Ba₂MgSi₂O₇ in C2/c, n-type carriers / r2SCAN + SOC / peak τ-scaled power factor σS²/τ at 300 K 2.8 ×10¹⁰ W/(m K² s) / peak τ-scaled power factor σS²/τ at 600 K 7.4 ×10¹⁰ W/(m K² s) / peak τ-scaled power factor σS²/τ at 900 K 12 ×10¹⁰ W/(m K² s)